Simulation summary

1. TlBa4InTa2O12 [I41/a], (121) surface: r²SCAN γ_surf 1.32 J m-2
2. gold gallium oxide AuGaO2 [P6_3/mmc], (10-10) face: r²SCAN γ_surf 0.88 J m-2